| formula | symmetry | case | method | result |
|---|---|---|---|---|
| Mn₃TeO₆ | R3̄, #148 | - | HSEsol | max. atomic spin moment ms 4.581 μB; median optical transition energy 10.21 eV |
| Be2Zn2STe3 | Pmm2 | at 1 GPa | DFT-PBEsol | direction-averaged hole mass mh (harmonic mean) 0.283 mₑ; median optical transition energy 5.025 eV |
| C₂N₂Te₃ | Pnma, #62 | (100) in-plane biaxial strain of +3.6% | r²SCAN+D3(BJ) | volume 26.7 Å^3/atom |
| C8H9NSe | P-1 | -0.75% biaxial strain in the (001) plane | PET-OMat-S+D3(BJ) (machine-learned potential) | energy difference ΔE with respect to the unstrained lattice 0.074 meV/atom; average in-plane stress (σxx + σyy)/2 (tensile > 0) -0.161 GPa |
| gallium aluminum arsenide Ga₃Al₂As₅ | I4̄m2, #119 | (001) in-plane biaxial strain of -1% | DFT-r2SCAN | energy difference ΔE with respect to the unstrained lattice 1.858 meV/atom; average in-plane stress (σxx + σyy)/2 (tensile > 0) -1.273 GPa |
| He | P6₃/mmc, #194 | - | r²SCAN+D4 | calculated minimum direct band gap 19.47 eV |
| SrNiGa₆ intermetallic | P4/mmm, #123 | - | DFT (LDA) | D(E) averaged from about 0.2 eV below to about 0.2 eV above EF 0.275 states/eV per atom |
| FeGaAl intermetallic | I4mm, #107 | - | DFT-r2SCAN | calculated band gap 0.22 eV |